| Formula | System | Method | Remark | Result |
|---|---|---|---|---|
| amorphous HfO2 with 6.7 OH per nm² | reaction O-[C6H12BO2]* + HfCl4 → O-HfCl3* + [C6H12BO2]Cl at a full inhibitor layer of pinacolborane (bound by HBpin + H* → BC6H12O2* + H2; 3.3 per nm²), 1.19 nm² cell | rev-vdW-DF2//r2SCAN+rVV10 | not checked against measurements; a surface atom is drawn up, over an unknown barrier; includes a rearrangement of the surface; one patch of a glass that a learned potential made; other bonds change too | energy change of reaction from isolated reactants to adsorbed products 0.01 eV; energy of the separated products relative to the separated reactants -0.03 eV |
| low-cristobalite SiO2(101) carrying 4.9 single (non-geminal) silanols per nm² | reaction O-H* + Ru(PhEt)(Et-chd) → O-Ru(Et-chd)(PhEt·H)* (Ru(PhEt)(Et-chd) = (1-ethyl-1,4-cyclohexadiene)(ethylbenzene)ruthenium), 1.63 nm² supercell | r2SCAN+rVV10 | - | Bader partial charge on the reacting O atom in the transition-state structure -1.46 e; Bader partial charge on the reacting H atom in the transition-state structure 0.41 e; Bader partial charge on the reacting Ru atom in the transition-state structure 0.78 e; Bader partial charge on the reacting C atom in the transition-state structure -0.12 e |
| TiN(100) (clean surface) | reaction InMe3 → InMe2* + Me* (InMe3 = trimethylindium) at a full inhibitor layer of aniline (bound by aniline → C6H6N* + ½ H2; 4.5 per nm²), less one molecule per cell,, 1.78 nm² supercell | rev-vdW-DF2//r2SCAN+rVV10 | not checked against measurements | energy change of reaction from isolated reactants to adsorbed products 0.03 eV |
| bare W(110) surface | reaction Mo(NtBu)2(NMe2)2 → Mo(NtBu)2(NMe2)* + NMe2* (Mo(NtBu)2(NMe2)2 = bis(tert-butylimido)bis(dimethylamido)molybdenum) at a full inhibitor layer of aniline (bound by aniline → C6H6N* + ½ H2; 2.7 per nm²), less one molecule per cell,, 1.48 nm² supercell | optB88-vdW//r2SCAN+rVV10 | not checked against measurements; an unconfirmed saddle | apparent activation energy relative to the separated reactants -0.14 eV; Ea from the adsorbed state 1.21 eV; transition-state destabilization by the inhibitor (positive if raised), inhibited minus uninhibited surface at their respective best sites 4.65 eV |
| hexagonal La2O3(0001) surface with a hydroxyl density of 10.0 OH/nm² | reaction [C4H9S]* + Hf(NMe2)4 → NMe2* + [C4H9S]Hf(NMe2)3 (Hf(NMe2)4 = tetrakis(dimethylamido)hafnium) at a full inhibitor layer of butanethiol (bound by BuSH + OH* → C4H9S* + H2O; 5.8 per nm²), less one molecule per cell,, 10 Pa gas pressure, 1.20 nm² cell | transition-state theory on rev-vdW-DF2//r2SCAN+rVV10 | not checked against measurements; from a constrained structure, not a true saddle; other bonds change too; the final products' energy is unknown; the slab has a lower form; the surface has many forms, and lower ones may exist; with estimated vibrations | log10 of the net rate per site in s⁻¹ at 150 °C, for this reaction in the absence of competing ones -55.0; log10 of the net rate per site in s⁻¹ at 250 °C, for this reaction in the absence of competing ones -46.0; log10 of the net rate per site in s⁻¹ at 350 °C, for this reaction in the absence of competing ones -39.9 |
| native oxide of Co metal (wurtzite CoO(0001) model, 5.7 bridging OH groups per nm²) | reaction O-H* + MoO2Cl2 → O-MoO2Cl* + HCl at a full inhibitor layer of aniline (bound by aniline + OH* → C6H6N* + H2O; 3.6 per nm²), 10 Pa gas pressure, 1.40 nm² cell | transition-state theory on HSE06-D3(BJ)//r2SCAN+rVV10 | not checked against measurements; with estimated vibrations | log10 of the net rate per site in s⁻¹ at 250 °C, for this reaction in the absence of competing ones 4.2; log10 of the net rate per site in s⁻¹ at 400 °C, for this reaction in the absence of competing ones 4.2; log10 of the net rate per site in s⁻¹ at 550 °C, for this reaction in the absence of competing ones 4.1 |
| bare Cu(111) surface | reaction HfCp(OMe)3 → Hf(C5H5)(OMe)2* + OMe* (HfCp(OMe)3 = (cyclopentadienyl)trimethoxohafnium) at a full inhibitor layer of butanethiol (bound by BuSH → C4H9S* + ½ H2; 6.1 per nm²), less one molecule per cell,, 10 Pa gas pressure, 1.48 nm² cell | transition-state theory on r2SCAN+rVV10 | not checked against measurements; the inhibitors move aside, over an unknown barrier; with estimated vibrations | Arrhenius activation energy of the reaction from the adsorbed state at 250 °C 2.72 eV; log10(A / s⁻¹) for the reaction from the adsorbed state at 250 °C 10.5; decadic logarithm of the rate coefficient in s⁻¹ for reaction out of the adsorbed state at 250 °C -15.7; log10 of the forward rate per site in s⁻¹ at 250 °C, ignoring the reverse reaction -23.0 |
| bare Ru(0001) surface | reaction C3H7O* + H2 → iPrOH + H* at a full inhibitor layer of isopropanol (bound by iPrOH → C3H7O* + ½ H2; 3.8 per nm²), 10 Pa gas pressure, 1.57 nm² cell | transition-state theory on r2SCAN+rVV10 | this method missed its lab check on layers' densities and losses; a lower path may exist; the adsorbed molecule has a nearly broken bond; the loss may only thin the layer | log10 of the net rate per site in s⁻¹ at 150 °C, for this reaction in the absence of competing ones 0.1; log10 of the net rate per site in s⁻¹ at 250 °C, for this reaction in the absence of competing ones 0.6; log10 of the net rate per site in s⁻¹ at 350 °C, for this reaction in the absence of competing ones 1.0; log10 of the net rate per site in s⁻¹ at 450 °C, for this reaction in the absence of competing ones 1.3 |
| bare Mo(110) surface | reaction C12H28NSi* → CH2* + C11H26NSi* at a full inhibitor layer of (dimethylamino)dimethyl(octyl)silane (bound by SiMe2(nOct)(NMe2) → SiC12H28N* + ½ H2; 2.6 per nm²), 1.54 nm² supercell | rev-vdW-DF2//r2SCAN+rVV10 | r2SCAN+rVV10 missed its lab check on layers' densities and losses; the products may lie far above their lowest places | reaction energy with products adsorbed 0.27 eV |